| Crystal | Case | Method | Remark | Core-level Zr 3d5/2 binding energy (from the vacuum level of the adsorbate-free surface, calibrated to one measured line) [eV] |
|---|---|---|---|---|
| hydroxylated monoclinic ZrO2(-111) surface (4.5 bridging OH/nm²) | surface Zr atom (bonded to 6 O, and to N of the adsorbate; 1.5 Å below the adsorbate-free surface's top heavy atom) beside intact adsorbed trisilylamine, 0.75 nm⁻² coverage | r²SCAN ΔSCF on r²SCAN+rVV10 geometries | its lab check passed, but had no case like this; its calibration, in a metal, may not carry over; less sure for a transition metal in a compound | 186.09 |